First-principles data

- La on Si's site near the interface of SiO2 on Si0.75Ge0.25(001) strained to Si, z = 1.7 Å into a-SiO2 (z = 0 at interface 1), bonding neighbors: 4 O: r2SCAN (remark: one site in one model; shallow levels aren't counted) stable charge state q for E_F anywhere in the Si0.75Ge0.25 band gap -1 e
- B on Si's site near the interface of pseudomorphic Si0.75Ge0.25 on Si(001), z = 7.6 Å into Si0.75Ge0.25, with z = 0 at interface 1: HSE06 (remark: one site in one model; shallow levels aren't counted) stable charge state q for E_F anywhere in the Si0.75Ge0.25 band gap -1 e
- oxygen interstitial (O_i) in the vicinity of the interface between HfO2/SiO2 and Si0.75Ge0.25(001) coherently strained to silicon, 0.0 Å into the Si0.75Ge0.25 from interface 1, the upper (001) face of Si0.75Ge0.25 against SiO2, bonded to 2 Si at charge 0, bonded to 2 Si at charge -2: TASK (remark: one site in one model; shallow levels aren't counted; the defect moves or rebonds away from this site) stable charge state q for E_F anywhere in the Si0.75Ge0.25 band gap 0.00 e